Calculated properties

| Formula | Case | Method | Remark | Result |
|---|---|---|---|---|
| freestanding (101)-oriented Hf0.5Zr0.5O2 thin film 8 cation layers thick, cut from the ferroelectric orthorhombic Pca2_1 phase | polar axis c, Hf and Zr in alternate planes, with 3 × (O replaced by NH) on each face per 37 Å² cell | r2SCAN+rVV10 | not checked against measurements; it may have no barrier to the lower form; sensitive to the arrangement of H; only metastable; the k-mesh can miss a band edge | ionisation potential at the positive polar surface 3.21 eV; ionization potential of the negatively polarized surface 5.04 eV; χ (P⁺ surface) 1.27 eV; EA (negative polar face) 3.10 eV; computed energy gap (counting any surface states) 1.94 eV |
| freestanding (100)-oriented film of rocksalt AlN (Fm-3m, 4 cation layers thick) | bare | one-shot HSE06 on r2SCAN+rVV10 orbitals and geometries | this method missed its lab check; the k-mesh can miss a band edge | ionization energy from the bulk VBM averaged over both surfaces 5.36 eV |
| a free-standing (112) film of 8 cation layers cut from tetragonal (P42/nmc) ZrO2 | indexed on a 3.6 × 3.6 × 5.2 Å cell, with 1 × (3 O replaced by 2 N) on each face per 37 Å² cell | one-shot HSE06 on r2SCAN+rVV10 orbitals and geometries | this method missed its lab check; it may have no barrier to the lower form; only metastable; the k-mesh can miss a band edge | E_vac − E_VBM(bulk) on the side with the higher vacuum level 6.85 eV; bulk-based ionization potential (IP) of the surface with lower E_vac 6.67 eV |
| vacuum-separated HfO2 (111) slab containing 5 cation planes and constructed from the nonpolar orthorhombic structure (space group Pbcn) | indexed on a 4.9 × 5.7 × 5.2 Å cell, at -3% biaxial strain, bare | one-shot HSE06 on r2SCAN+rVV10 orbitals and geometries | not checked against measurements; the film left that phase as it relaxed, and what it became depends on the search; the k-mesh can miss a band edge | E_vac − E_VBM averaged over both surfaces 8.11 eV; electron affinity χ (two-surface average) 1.97 eV; computed energy gap (counting any surface states) 6.14 eV |